Calculated properties

| Compound | Symmetry | Method | Mercury electric field gradient (Vzz) [×10²¹ V/m²] | Electric field gradient asymmetry η at the mercury nucleus | Hg quadrupolar coupling magnitude [MHz] | Highest ν_NQR(Hg) [MHz] |
|---|---|---|---|---|---|---|
| Hg2CdTe2Se | Cmc2_1 | r2SCAN+rVV10 | -1.96 | 0.70 | 18.3 | 9.89 |